Within HSE06 on r2SCAN+rVV10 geometries, HfO2 (Pca2₁) doped with Te at 3.12% of the cation sublattice (zero stress, one Hf31TeO64 SQS supercell, coherent switching path through the t-phase) (remark: not checked against measurements) is found to have a barrier height for polarization switching of 87.1 meV per formula unit.
TiO2:Si (rutile, 1 Si_Ti in 8 f.u.) (biaxially strained (110) film, ε = 0%, space group C2/m) was studied in GGA-PBEsol (remark: not checked against measurements; for one orientation of the dopants), where its energy of the strained cell relative to the stress-free cell equals 0.0 meV per formula unit and its mean biaxial stress (negative if compressive) equals 0.0 GPa.
One H2O molecule in amorphous organosilicate dielectric (SiCOH) containing one -CH3 group per silicon atom (simulated as Si22C22O33H66) (TS at the bottleneck of a single cell, center 1.65 Å from the nearest atom of the guest-free glass, closest contact d(H···H) = 2.07 Å) was studied in r2SCAN+rVV10 (remark: the glass is a bond-switching model; a lower path may be missing), where its net molecular charge (Bader) equals -0.02 e, its length of the molecule's longest bond equals 0.971 angstrom, its largest single-atom displacement of the glass network equals 1.27 angstrom and its strain energy stored in the glass equals 0.22 eV.
Within r2SCAN+rVV10, an unsupported (001) nanosheet comprising 12 cationic layers of orthorhombic Pca21-Hf0.5Zr0.5O2 (polar axis along c, alternating Hf and Zr planes, 2 H2O adsorbed on each surface and 1 H⁺ transferred from the positive to the negative surface per 26 Å² cell) (remark: not checked against measurements) is found to have a d_7,8 (cation layers numbered from the P+ surface) of 2.528 angstrom, a d_8,9 (cation layers numbered from the P+ surface) of 2.529 angstrom, a d_9,10 (cation layers numbered from the P+ surface) of 2.528 angstrom, a d_10,11 (cation layers numbered from the P+ surface) of 2.535 angstrom and a d_11,12 (cation layers numbered from the P+ surface) of 2.518 angstrom.
Within B3LYP-D4/C-PCM, the first transition state in the aqueous cleavage of the Si-O bond of Si(OH)F2-OH by HF with H3O⁺ (3 further explicit waters, etchant at 1 mol/L, its parts already together, associative path; at this point: Si-F forms) is found to have a d(Si–O) for the bond to the leaving group of 1.615 angstrom, an imaginary frequency (absolute value) of 117 1/cm, a Si-F distance (forming bond) of 2.395 angstrom and a bond angle between the attacking and departing groups of 78 degrees.
The band of the antisymmetric C-H stretch of CH3 bonded to N (4 modes per cell) at the reacting site after the step O-H* + O-Hf(NEtMe)3* → (O)2Hf(NEtMe)2* + HNEtMe (earlier: Hf(NEtMe)4 binds at O-H and loses NEtMe as HNEtMe) on amorphous SiO2 with 4.1 OH/nm² (cell area 1.5 nm²) was studied in GGA-PBEsol (remark: not checked against measurements; one small patch, and a learned potential made the glass; the product may have lower forms), where its surface-normal component of the infrared intensity per cell equals 37 km/mol.
the reaction cyclo[CH2CH2CHCHCH]* → CpH* + H* on N-terminated ε-TaN(10-11) was studied in optB88-vdW//rev-vdW-DF2 (remark: not checked against measurements), where its ΔEr (each adsorbed species calculated separately) equals -0.77 eV.
SiH2(NMe2)2 adsorbed on fluorinated α-Al2O3(0001), with 15.3 bridging F per nm² (molecular adsorption, coverage 0.73 nm⁻²) was studied in r2SCAN+rVV10, where its minimum non-bonding separation of adsorbate N from surface Al equals 3.50 angstrom, its largest adsorption-induced change in Si-N bond length equals 0.017 angstrom and its largest adsorption-induced change in Si-H bond length equals -0.010 angstrom.
Within ωB97M-V/SMD//B3LYP-D4, Si nitride Si-N bond cleavage by HF + H3O⁺ (Si(NH2)2(OH)-N(SiH3)2 cluster, water as solvent) (associative reaction path, 1 M etchant as a preformed complex, 3 added explicit waters) (remark: this method missed its lab check) is found to have a reactant-complex free energy at 25 °C, referenced to the free reactants of -12.2 kJ/mol, a ΔG‡(TS1) vs. separated reactants (Si–F formation + H transfer, 25 °C) of -11.7 kJ/mol, a ΔG of the first intermediate (adduct) vs. separated reactants at 25 °C of -46.2 kJ/mol, a Gibbs free energy of TS2 (2 H transfers) relative to the separated reactants at 25 °C of -45.3 kJ/mol, a Gibbs free energy change from the separated reactants to the second intermediate, an adduct, at 25 °C of -96.9 kJ/mol and a Gibbs energy of the third activated complex (Si-O bond forming) minus the summed Gibbs energies of the individual reactants at 25 °C of -79.4 kJ/mol.
Within CCSD(T)//ωB97X-D3(BJ), the gas-phase DEA channel Ni(O2CH) + e⁻ → Ni⁻ + O2CH (remark: not checked against measurements) is found to have a thermochemical reaction threshold ΔE(0 K) of 3.23 eV.
Within r2SCAN+rVV10, the reaction O-H* + Sn(iPr)(NMe2)3 → O-Sn(iPr)(NMe2)2* + HNMe2 (first ligand exchange) on hydroxylated wurtzite ZnO(0001) (5.6 bridging OH nm⁻²) (1.08 nm² surface cell) (remark: the polar slab has an unscreened field) is found to have a net charge of the reacting H atom from Bader analysis of the transition state of 0.55 e, a net charge of the reacting Sn atom from Bader analysis of the transition state of 2.19 e and a net charge of the reacting N atom from Bader analysis of the transition state of -1.20 e.
Within HSE06 on r2SCAN geometries, an In atom (with a share of the trapped electrons; neighbours O at 2.06, 2.20, 2.25 and 2.38 Å; nearest metal In at 2.92 Å; 1.62 Å from the defect) at an O vacancy holding one H (charge -1; as H on metal; the missing O was bonded to 3 In and 1 Ga; nearest metals In at 1.6 Å, In at 1.7 Å, In at 2.5 Å, In at 3.3 Å and In at 3.4 Å) in amorphous In-Ga-Zn oxide (In:Ga:Zn = 4:1:1) (remark: such values missed their lab check, which had only other elements; a learned potential made the glass; it may ionize in a larger cell; metals trap two of the electrons, and in HSE06 such forms are almost never as stable as charge +1) is found to have a nuclear quadrupole interaction constant C_Q(¹¹⁵In) of -285 MHz and an asymmetry parameter η of the electric field gradient tensor of 0.36.
Within HSE06 on r2SCAN geometries, an O atom (bonded to 1 In, 1 Ga and 2 Zn; to 1 In and 3 Zn without the defect; 3.42 Å from the defect) at interstitial H (charge -1; as a hydroxyl; nearest metals Zn at 2.5 Å, Zn at 2.6 Å, Ga at 2.7 Å, Zn at 2.8 Å and Ga at 3.2 Å) in non-crystalline InGaZnO4 formed by cooling at 3 kelvin per picosecond (remark: such values missed their lab check; a learned potential made the glass; metals trap two of the electrons, and in HSE06 such forms are almost never as stable as charge +1; includes a lasting rearrangement of the glass) is found to have a C_Q (e²qQ/h) of ¹⁷O of -2.22 MHz.
Within ωB97M-V/SMD//B3LYP-D4, the aqueous cleavage of the Al-O bond of Al(OH)2(H2O)-OSi(OH)3 (a cluster model of a silicate of Al) by NH3 (3 further explicit waters, etchant at 1 mol/L, a path on which the metal first binds the new group) (remark: this method missed its lab check; includes the metal's uptake of water; the metal may hold too few waters; forms with a further bridge, which can be much lower, were left out) is found to have a product complex (PC) electronic energy relative to infinitely separated reactants of -73.9 kJ/mol.
Within r2SCAN on HSE06 geometries, the La_Hf defect in baddeleyite-type HfO2 (charge +2, spin 3/2, about C1 symmetry, nucleus: O with 1 O at 2.09 Å and 4 Hf at 2.20 to 2.45 Å, 7.0 Å from the atom with the most spin) (remark: a lower, rearranged state exists; in a test radical the isotropic part was over 25% off the all-electron value) is found to have an a_iso(¹⁷O) of -31.0 MHz and a ¹⁷O anisotropic hfi parameter (A∥ − a)/2 of -23.1 MHz.
Within r2SCAN+rVV10, indium-doped HfO2, monoclinic P21/c polymorph, 6.25% cation-site substitution, 1.56% of O sites vacant as compensation (zero stress, one Hf30In2O63 special quasirandom structure (SQS)) is found to have a mean static relative permittivity at constant strain of 17.0, a lowest eigenvalue of the clamped static dielectric tensor of 14.1, an intermediate principal value of the clamped static dielectric tensor of 17.8 and a maximum principal value of the clamped static dielectric tensor (constant strain) of 19.1.
Within harmonic transition-state theory on optB88-vdW//rev-vdW-DF2, the reaction AlH(CH3)2Cl* → Al(CH3)2Cl* + H* on Al/Sc-terminated Al3Sc(111) (remark: the same calculation in rev-vdW-DF2 missed its lab check on barriers) is found to have a log10 of the rate constant of the forward reaction in s⁻¹ at 200 °C of 11.2, a log10 of the rate constant of the forward reaction in s⁻¹ at 300 °C of 11.4, a log10 of the rate constant of the forward reaction in s⁻¹ at 400 °C of 11.6 and a log10 of the reverse rate constant in s⁻¹ at 300 °C, per site at unit coverages of 9.7.
The As_Si defect in beta-Si3N4 (q = -3) was studied in r²SCAN (remark: such values missed their lab check; the frozen core may make Si's shifts 10 to 20% too large), where its initial-state Si 2p BE shift vs. pristine bulk (one atom, 3.9 Å from defect center) equals -2.27 eV.
An O atom (bonded to 2 In and 1 Ga; 2.81 Å from the defect) at an O vacancy holding two H (charge +2; as one H on metal and a hydroxyl; the missing O was bonded to 2 In, 1 Ga and 1 Zn; nearest metals In at 2.1 Å, Zn at 2.2 Å, In at 2.2 Å, Ga at 2.4 Å and Ga at 3.7 Å) in non-crystalline In–Ga–Zn oxide with [In]:[Ga]:[Zn] = 10:1:1 was studied in HSE06 on r2SCAN geometries (remark: such values missed their lab check; a learned potential made the glass), where its C_Q (e²qQ/h) of ¹⁷O equals 6.12 MHz.
Within HSE06 on r2SCAN geometries, a Ga atom (bonded to 4 O; to 5 O without the defect; 2.29 Å from the defect) at an O vacancy (charge 0; the missing O was bonded to 2 In, 1 Ga and 1 Zn; nearest metals In at 1.5 Å, In at 1.7 Å, Ga at 2.3 Å, Zn at 2.9 Å and Ga at 3.4 Å) in non-crystalline In–Ga–Zn oxide with [In]:[Ga]:[Zn] = 3:1:2 (remark: such values missed their lab check; a learned potential made the glass; includes a lasting rearrangement of the glass) is found to have a ⁷¹Ga NMR quadrupolar coupling parameter C_Q of 11.3 MHz.
an isolated neutral N–Ca atom pair (lowest electronic state found, relative to the separated-atom limit) was studied in scalar-relativistic CCSD(T) (remark: not checked against measurements), where its E_int at R = 1.6 Å equals 0.473 eV and its E_int at R = 1.8 Å equals -0.489 eV.
Within binary-encounter-Bethe (BEB) theory on Hartree-Fock orbitals with an ωB97M-V threshold, gaseous SiHMeCl2 (name: dichloro(methyl)silane) (remark: not checked against measurements) is found to have a ⟨σ_ion v⟩ for Maxwellian electrons at kT_e = 2 eV of 1.5e-16 m³/s, a ⟨σ_ion v⟩ for Maxwellian electrons at kT_e = 3 eV of 1.7e-15 m³/s, a ⟨σ_ion v⟩ for Maxwellian electrons at kT_e = 5 eV of 1.3e-14 m³/s and a ⟨σ_ion v⟩ for Maxwellian electrons at kT_e = 10 eV of 7.9e-14 m³/s.
the gas-phase dissociative ionization e⁻ + AlCl2(OSiMe3) → AlCl2⁺ + OSiMe3 + 2 e⁻ was studied in r2SCAN-D4//ωB97X-D3(BJ) (remark: not checked against measurements), where its thermochemical reaction threshold ΔE(0 K) equals 13.39 eV.
gaseous BiH2 was studied in PBE0-D3(BJ), where its central-atom-to-ligand Bi-H distance equals 1.788 angstrom, its IAO net atomic charge on the central bismuth atom equals 0.19 e and its q(Bi) of the central atom from Bader analysis equals 0.57 e.